Q: What does TASK give for a Si vacancy near the interface of HfO2 on Si(001) (8.5 Å into the Si from interface 2, the lower (001) face of Si against HfO2, at a site bonded to 4 Si) (remark: one site in one model; the same calculation in HSE06 missed its lab check)?
A: The transition level above valence band of Si (0/-1) is 0.66 eV.

Q: What does r2SCAN meta-GGA give for an interstitial H atom near the interface of a Si3N4 layer on Si(111) (0.6 Å into the amorphous Si3N4 from interface 1, bonded to 1 N at charge +1, bonded to 1 Si at charge -1) (remark: one site in one model; a metastable level in HSE06; its rebonding leaves an atom further out short of a bond; the same calculation in HSE06 missed its lab check)?
A: The transition level above valence band of Si (0/-1) is 0.41 eV.

Q: What does r2SCAN meta-GGA give for oxygen vacancy (V_O) in the vicinity of the HfSiO4/Si(001) interface (7.4 Å into the amorphous HfSiO4 from interface 2, the lower (001) face of Si against HfSiO4, at a site bonded to 1 Hf + 1 Si) (remark: one site in one model; one charge is only metastable; the same calculation in HSE06 missed its lab check)?
A: The transition level above valence band of Si (+1/0) is -0.09 eV.

Q: What does HISS give for N on Si's site with added H near the interface of SiO2 on Si(001) (model 3) (0.8 Å into the amorphous SiO2 from interface 1) (remark: one site in one model; a metastable level in HSE06; the passivant doesn't stay bonded at the defect; its depth differs with its charge; the same calculation in HSE06 missed its lab check)?
A: The transition level above valence band of Si (+2/+1) is 0.16 eV.

Task: estimate the TASK result for H-decorated Pt_Si near the (001) Si–Si4O5N2 interface (3.4 Å into the Si from interface 1) (remark: one site in one model; one charge is only metastable; not checked against measurements).
Answer: transition level above valence band of Si (-1/-2) 1.24 eV

Q: What does r2SCAN meta-GGA give for a (V_N + 2F) defect near the interface of Si2N2O with the Si(001) substrate (0.2 Å into the Si from interface 1) (remark: one site in one model; one charge is only metastable; includes a wider rearrangement of the stack; the same calculation in HSE06 missed its lab check)?
A: The transition level above valence band of Si (+1/0) is 0.88 eV and the transition level above valence band of Si (0/-1) is 1.17 eV.

Task: estimate the r2SCAN meta-GGA result for V_O near an interface of ZrO2/SiO2/Si(001) (2.8 Å into the amorphous ZrO2 from interface 3, the second interface of SiO2 with ZrO2, at a site bonded to 4 Zr) (remark: one site in one model; a metastable level in HSE06; the glass itself may hold the carrier; the same calculation in HSE06 missed its lab check).
Answer: transition level above valence band of Si (+1/0) 0.15 eV

Task: estimate the TASK result for an interstitial H atom near the interface of an Al2O3 layer on Si(001) (0.0 Å into the amorphous Al2O3 from interface 2, the lower (001) face of Si against Al2O3, bonded to 1 Si at charge +1, bonded to 1 Si at charge -1) (remark: one site in one model; a metastable level in HSE06; its rebonding leaves an atom further out short of a bond; the same calculation in HSE06 missed its lab check).
Answer: transition level above valence band of Si (+1/0) 0.79 eV

Task: estimate the HSE06 hybrid DFT result for V_O near an interface of Hf0.5Zr0.5O2/SiO2/Si(001) (4.6 Å into the amorphous Hf0.5Zr0.5O2 from interface 2, the first interface of SiO2 with Hf0.5Zr0.5O2, at a site bonded to 2 Hf + 1 Zr) (remark: one site in one model; one charge is only metastable; the glass itself may hold the carrier; not converged with the cell's size; a lower structure may be missing; this method missed its lab check).
Answer: transition level above valence band of Si (+2/+1) 1.32 eV, transition level below conduction band of Si (+2/+1) -0.19 eV, transition level above valence band of amorphous SiO2 (+2/+1) 4.79 eV, transition level below conduction band of amorphous SiO2 (+2/+1) 2.68 eV, transition level above valence band of amorphous Hf0.5Zr0.5O2 (+2/+1) 4.49 eV and transition level below conduction band of amorphous Hf0.5Zr0.5O2 (+2/+1) 0.82 eV